First-principles data

| Formula | Theory | net Bader charge of the adsorbate [e] | Adsorbate-induced work function change, one adsorbate per 0.93 nm² [eV] | Wavenumber of the stiffest harmonic adsorbate mode [cm-1] |
|---|---|---|---|---|
| CH3C(C)CH2_ads on ruthenium (10-11) | rev-vdW-DF2 | -0.72 | -0.73 | 3007 |